Computed values

When rhombohedral Li$_{8}$GeO$_{6}$ (#148) (+1.6% biaxial strain parallel to (0001), zero out-of-plane strain) is calculated with GLLB-SC, the electron effective mass is 0.72 mₑ.

We ran r2SCAN+D3(BJ) on VOCl3 (P42/mnm) (at 1.5 GPa) and found that its electron effective mass is 1.47 mₑ.

We ran LDA on trigonal InGa$_{3}$S$_{4}$ (indium gallium sulfide) (#156) and found that its electron effective mass is 0.17 mₑ.

We ran r²SCAN on SnSeO5 (Pnma) and found that its electron effective mass is 0.31 mₑ.

When monoclinic TlBiOSe (#12) is calculated with LDA (remark: doubtful), the electron effective mass is 0.15 mₑ.

When rhombohedral MgZn$_{4}$O$_{5}$ (magnesium zinc oxide) (#166) is calculated with r²SCAN, the electron effective mass is 0.25 mₑ.

When 1:2 ordered perovskite barium magnesium niobium oxide (10 GPa) is calculated with PBEsol, the electron effective mass is 0.68 mₑ.

When tetragonal MgSnO$_{2}$ (magnesium tin oxide) (#99) is calculated with r2SCAN+D3(BJ), the electron effective mass is 0.50 mₑ.

When monoclinic GaAlN$_{2}$ (gallium aluminum nitride) (#8) (-2% equibiaxial strain in (010)) is calculated with PBE, the electron effective mass is 0.25 mₑ.

We ran r²SCAN on Ga3Al5As8 (P3m1) (+2.4% biaxial strain in the (11-20) plane) and found that its electron effective mass is 0.10 mₑ.

When monoclinic SnGe$_{4}$SeTe$_{4}$ (#8) (+2% equibiaxial strain in (010)) is calculated with r²SCAN, the electron effective mass is 0.24 mₑ.

When rhombohedral Ge$_{3}$SiO$_{8}$ (#148) (uniaxially strained by +0.8% along [1-100]) is calculated with PBE+D3(BJ), the electron effective mass is 0.21 mₑ.

We ran PBEsol on a 2D form of cadmium(II) bromide (constrained to the HgBr$_{2}$ lattice) and found that its electron effective mass is 0.46 mₑ.

When orthorhombic B$_{2}$NP (#38) (1 GPa) is calculated with optB88-vdW, the electron effective mass is 0.44 mₑ.

We ran PBE+D3(BJ) on trigonal WMoS$_{2}$Se$_{2}$ (#156) (1.5 GPa) and found that its electron effective mass is 0.51 mₑ.

We ran PBE on monoclinic Mg$_{2}$ScGa$_{3}$O$_{8}$ (magnesium scandium gallium oxide) (#8) (+1.5% equibiaxial strain in (001)) and found that its electron effective mass is 0.29 mₑ.